Within r²SCAN, Hf2Co2Cu in Immm, No. 71 is found to have an average atomic basin volume of hafnium from Bader analysis of 14.3 Å³, an average atomic basin volume of cobalt from Bader analysis of 15.9 Å³ and an average atomic basin volume of copper from Bader analysis of 14.7 Å³.
RhPt12Zn3 in P4/mmm, No. 123 was studied in r²SCAN, where its average atomic basin volume of rhodium from Bader analysis equals 13.3 Å³, its average atomic basin volume of platinum from Bader analysis equals 16.2 Å³ and its average atomic basin volume of zinc from Bader analysis equals 9.7 Å³.